Simulation summary

crystal; symmetry; system; theory; result
Pt3AgCu8; -; (001) film, about 13 Å thick ({111} on the underlying cubic axes), with Ir for the outermost Cu; PBEsol; "mean distance to the nearest neighbour 2.573 Å; height between the outermost atoms 11.09 Å; distance from a replaced site to the nearest atom of the rest of the film 2.578 Å"
trigonal In₃Co₂; P3̄m1; -; HISS; "density of states within about 0.4 eV of the Fermi level 0.240 states/eV per atom; spin polarisation near the Fermi level 0.05 %; largest spin moment on one atom 1.894 μB"